HSE06 run on K3BaYZrSb4 (space group P1) finished: computed band gap Eg = 1.15 eV
r²SCANh run on Ca6La6ScGa6Al6Hf6SbO48 (space group R-3) finished: computed band gap Eg = 2.95 eV
HSE06 run on Te8S (space group C2) finished: computed band gap Eg = 0.64 eV
optB86b-vdW run on SnTe2 (space group P-3m1) finished: computed band gap Eg = 0.00 eV
HSE06 run on Ge5P6 (space group C2/m) finished: computed band gap Eg = 0.62 eV
HSE06 run on NF3 (space group I-43m) finished: computed band gap Eg = 8.65 eV
HSE06 run on PdS2Cl6 (space group P-1) finished: computed band gap Eg = 2.86 eV
an optimally tuned hybrid with spin-orbit coupling run on Ba3SrSc2Ta2O12 (space group P21/m) finished: computed band gap Eg = 5.25 eV
DD-RSH-CAM with spin-orbit coupling run on CdSnTe2 (space group P3m1) finished: computed band gap Eg = 1.12 eV
HSE06 run on SnAs3 (space group Pnnm) finished: computed band gap Eg = 0.87 eV
HSE06 run on BeS (space group P42/mnm) finished: computed band gap Eg = 4.26 eV; vs measured: BeS (F-43m): band gap = 5.5 eV
HSE06 run on CsNb3O8 (space group P21/m) finished: computed band gap Eg = 4.92 eV
r2SCAN run on Sc2TiB4N (space group R-3m) finished: computed band gap Eg = 0.00 eV
r²SCAN+rVV10 run on Cs2RbInBiAs (space group Ima2) finished: computed band gap Eg = 0.68 eV
HSE06 run on NaCa3Gd4Ti3Ta4NbO28 (space group P2/m) finished: computed band gap Eg = 4.16 eV
HSE06 run on KYMg4S6 (space group R-3m) finished: computed band gap Eg = 3.70 eV